{"compound": "ScCo₂Sn intermetallic", "space_group": "P4/mmm", "method": "r²SCAN", "a [Å]": 4.325, "c [Å]": 3.201, "theoretical density [g/cm^3]": 7.807, "average distance from each atom to its closest neighbor [Å]": 2.690, "mean bond length at the Co site for 8-fold coordination [Å]": 2.690}
{"compound": "GeS2", "space_group": "I-42d", "system": "Br substituting for S, 1 in 32", "method": "r²SCAN", "net spin magnetisation per cell [μ_B]": 1, "largest on-site spin moment [μ_B]": 0.121}
{"compound": "LiH₂N", "system": "nickel incorporated on the lithium sublattice (Ni_Li) in a sheet, 8.33% Ni", "method": "LDA", "remark": "doubtful", "conduction band minimum below the vacuum level [eV]": 4.09}
{"compound": "potassium hexafluorobromate(V)", "space_group": "R-3m", "system": "substitutional rubidium impurity at the potassium site, 1 in 8", "method": "HSE06", "a [Å]": 7.749, "c [Å]": 7.544, "mean dopant-site bond length (CN = 12) [Å]": 3.073, "change in cell volume per atom [%]": 1.272}
{"compound": "AsSb₃P₂", "space_group": "Cm", "method": "r2SCAN+D3(BJ)", "theoretical density [g/cm^3]": 5.209, "average distance from each atom to its closest neighbor [Å]": 2.584, "a [Å]": 11.55, "length of lattice vector b [Å]": 3.825, "c [Å]": 8.399, "lattice angle β of the conventional cell [degrees]": 120.4}
{"compound": "Ba5Nb4O15", "space_group": "P-3m1", "system": "Bi substituting for Nb (6-fold site), 1 in 4", "method": "HSE06", "remark": "doubtful: it includes the strain energy of another functional's geometry", "substitution energy E_sub [eV]": 7.88}
{"compound": "K3Ta2NbO9", "space_group": "Cmmm", "system": "W substituting for Nb, 1 in 4", "method": "r²SCAN", "calculated largest eigenvalue gap in the neighborhood of the Fermi level [eV]": 2.333, "calculated occupied-unoccupied gap [eV]": 0.000}
{"compound": "dicobalt nitride (Co₂N)", "space_group": "Pbcn", "method": "PBEsol", "a [Å]": 4.226, "length of lattice vector b [Å]": 5.261, "c [Å]": 4.725}
{"compound": "Mg3CdTe4", "space_group": "P-4m2", "system": "Bi substituting for Te (next to 2 Cd and 2 Mg), 1 in 16", "method": "PBEsol", "calculated occupied-unoccupied gap [eV]": 0.000}
{"compound": "karrooite (magnesium dititanate)", "system": "copper incorporated on the magnesium sublattice (Cu_Mg), 1 in 6", "method": "r²SCAN", "net spin magnetisation per cell [μ_B]": 1, "largest on-site spin moment [μ_B]": 0.695}
{"compound": "Ba₂Ca₇Se₃Te₆", "space_group": "Cm", "method": "r2SCAN0", "calculated electronic band gap [eV]": 3.20}
{"compound": "Cu21SiGe2", "space_group": "Immm", "method": "HSE06", "calculated electronic band gap [eV]": 0.00}